Computed values

Calculations on La₅Ni₂Cu₅ [#12] with r²SCAN yield an imaginary part of the interband dielectric function at 0.5 eV of 92, an imaginary part of the interband dielectric function at 0.75 eV of 57, an imaginary part of the interband dielectric function at 1 eV of 43, an imaginary part of the interband dielectric function at 1.25 eV of 32, an imaginary part of the interband dielectric function at 1.5 eV of 23 and an imaginary part of the interband dielectric function at 2 eV of 15.

Calculations on HfAuZn [#194] with r²SCAN yield an imaginary part of the interband dielectric function at 3 eV of 14 and an imaginary part of the interband dielectric function at 5 eV of 5.4.

Calculations on AgAlSbS4 [Imma] with r²SCAN yield an imaginary part of the interband dielectric function at 3 eV of 5.3 and an imaginary part of the interband dielectric function at 5 eV of 9.7.

Calculations on Cu₃Ag [#123] with r²SCAN yield an imaginary part of the interband dielectric function at 0.5 eV of 18, an imaginary part of the interband dielectric function at 0.75 eV of 17, an imaginary part of the interband dielectric function at 1 eV of 6.1, an imaginary part of the interband dielectric function at 1.25 eV of 2.5, an imaginary part of the interband dielectric function at 1.5 eV of 1.3 and an imaginary part of the interband dielectric function at 2 eV of 5.4.

With r²SCAN, we obtain for Ti₅Ge₃C [#193] an imaginary part of the interband dielectric function at 0.5 eV of 54, an imaginary part of the interband dielectric function at 0.75 eV of 28, an imaginary part of the interband dielectric function at 1 eV of 23, an imaginary part of the interband dielectric function at 1.25 eV of 22, an imaginary part of the interband dielectric function at 1.5 eV of 24 and an imaginary part of the interband dielectric function at 2 eV of 22.

Calculations on La₂TiPt₃Ge₄ [#115] with r²SCAN yield an imaginary part of the interband dielectric function at 3 eV of 11 and an imaginary part of the interband dielectric function at 5 eV of 8.8.

With r²SCAN, we obtain for Tb5Tl3 [P63/mcm] an imaginary part of the interband dielectric function at 3 eV of 8.0 and an imaginary part of the interband dielectric function at 5 eV of 9.4.

Calculations on Sr₂Cu₅Ga₄ [#69] with r²SCAN yield an imaginary part of the interband dielectric function at 3 eV of 10 and an imaginary part of the interband dielectric function at 5 eV of 5.7.

Calculations on V₂Ni₃Pt₄ [#12] with r²SCAN yield an imaginary part of the interband dielectric function at 0.5 eV of 79, an imaginary part of the interband dielectric function at 0.75 eV of 60, an imaginary part of the interband dielectric function at 1 eV of 54, an imaginary part of the interband dielectric function at 1.25 eV of 56, an imaginary part of the interband dielectric function at 1.5 eV of 52 and an imaginary part of the interband dielectric function at 2 eV of 63.

Calculations on Th₂Zn₂In [#65] with r²SCAN yield an imaginary part of the interband dielectric function at 0.5 eV of 55, an imaginary part of the interband dielectric function at 0.75 eV of 46, an imaginary part of the interband dielectric function at 1 eV of 43, an imaginary part of the interband dielectric function at 1.25 eV of 40, an imaginary part of the interband dielectric function at 1.5 eV of 45 and an imaginary part of the interband dielectric function at 2 eV of 32.

Calculations on ScMnCo4 [F-43m] with r²SCAN yield an imaginary part of the interband dielectric function at 0.5 eV of 27, an imaginary part of the interband dielectric function at 0.75 eV of 37, an imaginary part of the interband dielectric function at 1 eV of 64, an imaginary part of the interband dielectric function at 1.25 eV of 57, an imaginary part of the interband dielectric function at 1.5 eV of 34 and an imaginary part of the interband dielectric function at 2 eV of 19.

With r²SCAN, we obtain for Ag3Au2Ga [Pmm2] an imaginary part of the interband dielectric function at 3 eV of 6.7 and an imaginary part of the interband dielectric function at 5 eV of 4.1.